First-principles data

Gallium-site zinc (site 1 of 3) in In4Ga3AlSb8 (Pm, monoclinic) (1 in 6) was studied in PET-MAD-S 1.6 (machine-learned potential), where its ΔE_sub equals 0.20 eV.